[r2SCAN] amorphous InGaZnO4, Ga atom (with a share of the trapped electrons; neighbours O at 1.86, 1.95 and 1.96 Å; nearest metal Zn at 2.80 Å; 3.11 Å from the defect) at an O vacancy holding one H (charge -1; as H on metal; the missing O was bonded to 2 Ga and 1 Zn; nearest metals Ga at 1.9 Å, Zn at 2.5 Å, Ga at 2.9 Å, Ga at 3.1 Å and In at 3.6 Å) (remark: a learned potential made the glass; metals trap two of the electrons, and in HSE06 such forms are almost never as stable as charge +1; includes a lasting rearrangement of the glass): s-electron gain inside the atomic sphere vs. the same atom with no defect = 0.10